DFT results

surface-bound CN on the (211) facet of iridium, surface cell area 1.09 nm² / r²SCAN+rVV10//rev-vdW-DF2 / adsorbate formation energy, averaged over all adsorbates at 9.1/nm², with respect to CH4(g), NH3(g) and H2(g): 2.57 eV / adsorbate formation energy, averaged over all adsorbates at 11.0/nm², with respect to CH4(g), NH3(g) and H2(g): 2.83 eV
an adlayer of NH on Cu(111), 0.9 nm² cell / rev-vdW-DF2 / average formation energy per adsorbate at a coverage of 1.1 nm⁻², relative to gas-phase NH3 and H2: 0.68 eV / average formation energy per adsorbate at a coverage of 4.4 nm⁻², relative to gas-phase NH3 and H2: 0.68 eV
an adlayer of SiF on Si-terminated C54-TiSi2(111), 1.36 nm² cell / rev-vdW-DF2 (remark: not checked against measurements; the surface itself rearranges; at best metastable in rev-vdW-DF2; lies above a mixture of thinner and denser layers in rev-vdW-DF2; may be far too high, as forms that rebuild the surface were set aside) / adsorbate formation energy, averaged over all adsorbates at 4.4/nm², with respect to HF(g), SiH4(g) and H2(g): -1.42 eV
CN adsorbed on IrSi(011) with Si termination (axes b < a < c), surface cell area 1.57 nm² / r²SCAN+rVV10//rev-vdW-DF2 (remark: not checked against measurements; the surface itself rearranges; at best metastable in rev-vdW-DF2; may be far too high, as forms that rebuild the surface were set aside) / adsorbate formation energy, averaged over all adsorbates at 13.3/nm², with respect to CH4(g), NH3(g) and H2(g): 3.67 eV